Computed values

| crystal | space group | method | result |
|---|---|---|---|
| MgYLa3 | C2/m, No. 12 | DFT (r2SCAN) | formation energy from the elements -0.03 eV/atom |
| UNa4Te5 | I4/m, No. 87 | r²SCAN+rVV10 | principal EFG component Vzz at the Na site 0.47 ×10²¹ V/m²; Na quadrupolar asymmetry parameter ηQ 0.60; magnitude of the Na quadrupole coupling constant 1.19 MHz; highest NQR transition frequency for Na 0.629 MHz |
| C8H4N4O2Pb | C2221, No. 20 | r²SCAN+rVV10 | density-of-states mass of conduction electrons 11 mₑ; effective density of states in the conduction band at room temperature 9.6e+20 cm^-3; energy of the next conduction band above the lowest one 0.00 eV; hole eff. mass 2.7 mₑ; valence band DOS mass 8.9 mₑ; valence-band effective DOS at room temperature 6.6e+20 cm^-3 |
| PdSrBN | P4/nmm, No. 129 | DFT (r2SCAN) | bulk modulus B0 110 GPa |
| VAlInF6 | P312, No. 149 | r²SCAN+U | 11 component of the elastic stiffness tensor in Voigt notation 83.6 GPa; 12 component of the elastic stiffness tensor in Voigt notation 49.4 GPa; 13 component of the elastic stiffness tensor in Voigt notation 26.2 GPa; 33 component of the elastic stiffness tensor in Voigt notation 45.6 GPa; 44 component of the elastic stiffness tensor in Voigt notation 10.1 GPa; 15 component of the elastic stiffness tensor in Voigt notation 3.1 GPa |
| RaCuSF | P4/nmm | DFT (r2SCAN) | principal EFG component Vzz at the S site -1.51 ×10²¹ V/m²; S quadrupolar asymmetry parameter ηQ 0.00; magnitude of the S quadrupole coupling constant 2.53 MHz; highest NQR transition frequency for S 1.26 MHz; principal EFG component Vzz at the F site 1.40 ×10²¹ V/m²; F quadrupolar asymmetry parameter ηQ 0.00 |
| high-temperature yttrium(III) borohydride | - | DFT (r2SCAN) | Bader volume averaged over Y sites 13.3 Å^3; Bader volume averaged over B sites 3.4 Å^3; Bader volume averaged over H sites 9.5 Å^3 |
| Ga5Ba5Si | P-6m2, No. 187 | DFT (r2SCAN) | occupation n_5p per Ba atom 5.9; EF-referenced center of mass of the occupied Ba 5p partial DOS -14.18 eV; occupation n_4s per Ga atom 1.2; EF-referenced center of mass of the occupied Ga 4s partial DOS -6.01 eV; occupation n_4p per Ga atom 2.6; EF-referenced center of mass of the occupied Ga 4p partial DOS -2.50 eV |
| MnSrBaS3 | Pnma, No. 62 | r²SCAN+rVV10 | occupation n_5p per Ba atom 6.0; mean energy of the filled barium 5p states measured from the valence band edge -12.41 eV; occupation n_3d per Mn atom 5.4; mean energy of the filled manganese 3d states measured from the valence band edge -2.36 eV; occupation n_3p per S atom 5.3; mean energy of the filled sulfur 3p states measured from the valence band edge -2.20 eV |
| Sr8Cr3N8 | C2/m | DFT (r2SCAN) | electron effective mass m* along a direction tilted 15° from the reciprocal axis a* 7.1 mₑ; b-axis electron effective mass 8.0 mₑ; electron effective mass at 15° from the c axis 19 mₑ |
| Pd4Mg8Sr | I4/mmm, No. 139 | DFT (r2SCAN) | average Bader charge of Sr 1.26 e; average Bader charge of Mg 1.26 e; average Bader charge of Pd -2.84 e |
| SnAu2BaSeS3 | P1, No. 1 | r²SCAN+rVV10 | average Bader charge of Ba 1.56 e; average Bader charge of Au 0.05 e; average Bader charge of Sn 1.48 e; average Bader charge of Se -0.68 e; average Bader charge of S -0.82 e |
| GaCr3 | Pm-3n, No. 223 | DFT (r2SCAN) | DOS(EF) 0.41 per eV per atom |
| MoCr3Se8 | Pm, No. 6 | r²SCAN+rVV10 | 46 component of the elastic stiffness tensor in Voigt notation -3.1 GPa |
| Zn2SeS | P3m1 | hybrid DFT (HSE06) | calculated band gap 2.66 eV |
| WCe2C2 | P42/mnm, No. 136 | DFT (r2SCAN) | unscreened plasma frequency 1.15 eV; rms band velocity at the Fermi level 0.95 ×10⁵ m/s; interconnect figure of merit ρλ 38.5 ×10⁻¹⁶ Ω m²; ħω_p,min 0.62 eV; max. plasma freq. 1.34 eV; ρ0λ along the best axis 28.9 ×10⁻¹⁶ Ω m² |
| PbIn2Te2Se2 | Cccm | r²SCAN+rVV10 | atomic volume 31.5 A^3/atom |
| Nb12IrSn3 | Pmmm | DFT (r2SCAN) | atomic volume 18.2 A^3/atom |
| MoTiAs | P-62m, No. 189 | DFT (r2SCAN) | principal EFG component Vzz at the Ti site -3.60 ×10²¹ V/m²; Ti quadrupolar asymmetry parameter ηQ 0.75; magnitude of the Ti quadrupole coupling constant 21.5 MHz; highest NQR transition frequency for Ti 4.33 MHz; principal EFG component Vzz at the Mo site 3.47 ×10²¹ V/m²; Mo quadrupolar asymmetry parameter ηQ 0.21 |
| NiCu2K3F9 | P-3m1, No. 164 | hybrid DFT (HSE06) | largest unsigned sphere-projected magnetic moment among nickel sites 1.74 μB; largest unsigned sphere-projected magnetic moment among copper sites 0.85 μB |
| strontium iron niobate (Sr2FeNbO6) | P4/mmm, No. 123 | r²SCAN+U shifted to the HSE06 gap | n∞ 2.16; electronic dielectric constant 4.68; refractive index at a wavelength of 589 nm 2.25; birefringence in the long-wavelength limit 0.004; birefringence Δn at 589 nm 0.007; Abbe value 19 |
| PdNiLa2As2 | P-6m2, No. 187 | DFT (r2SCAN) | unscreened plasma frequency 1.93 eV; rms band velocity at the Fermi level 3.81 ×10⁵ m/s; interconnect figure of merit ρλ 54.7 ×10⁻¹⁶ Ω m²; ħω_p,min 0.91 eV; max. plasma freq. 2.27 eV; ρ0λ along the best axis 41.4 ×10⁻¹⁶ Ω m² |
| CuAg2AsS4 | I-4, No. 82 | DFT (r2SCAN) | bulk modulus B0 64 GPa |
| InY3N | P63/mmc, No. 194 | DFT (r2SCAN) | saturation magnetisation μ_0M_s 0.10 T; spin polarization at the Fermi level 75 % |
| In2La5 | C2/c, No. 15 | DFT (r2SCAN) | partial DOS of La 5d states at EF per eV and La atom 1.03; partial DOS of La 4f states at EF per eV and La atom 0.11; partial DOS of In 5s states at EF per eV and In atom 0.028; partial DOS of In 5p states at EF per eV and In atom 0.49 |
| potassium nickel phosphate (KNiPO4) | R-3, No. 148 | r²SCAN+U shifted to the HSE06 gap | direct absorption edge (α = 1 μm⁻¹) 5.58 eV; calculated excess of the optical onset over the energy gap 0.00 eV; direct absorption edge (α = 10 μm⁻¹) 5.74 eV; absorption coefficient at 589 nm from direct transitions 0.00 per μm; limiting efficiency of a 0.5-micrometre-thick solar cell based on the direct absorption spectrum 0.0 % |
| Tl3LaB4O12 | R32, No. 155 | hybrid DFT (HSE06) | calculated smallest direct gap 3.61 eV; calculated band gap including spin-orbit coupling 3.14 eV; calculated direct band gap with SOC 3.61 eV |
| SnPbRb2Br6 | P21/c, No. 14 | r²SCAN + SOC | electronic band gap at the r2SCAN+SOC level 1.24 eV |
| GaAu2Pd5 | I4/mmm, No. 139 | DFT (r2SCAN) | total spin moment (SOC included) 0.00 μB per formula unit |
| Ga2Ir3Ta | P4/mmm, No. 123 | DFT (r2SCAN) | occupation n_5d per Ta atom 3.9; EF-referenced center of mass of the occupied Ta 5d partial DOS -3.00 eV; occupation n_5d per Ir atom 8.0; EF-referenced center of mass of the occupied Ir 5d partial DOS -3.41 eV; occupation n_4s per Ga atom 1.0; EF-referenced center of mass of the occupied Ga 4s partial DOS -8.55 eV |
| MgVP2O7 | P-1 | r²SCAN+U | maximum sphere-projected spin moment 2.27 μB |
| RuCrVTa | P4mm, No. 99 | DFT (r2SCAN) | principal EFG component Vzz at the Ta site 1.99 ×10²¹ V/m²; Ta quadrupolar asymmetry parameter ηQ 0.00; magnitude of the Ta quadrupole coupling constant 152 MHz; highest NQR transition frequency for Ta 32.6 MHz; principal EFG component Vzz at the V site -0.88 ×10²¹ V/m²; V quadrupolar asymmetry parameter ηQ 0.00 |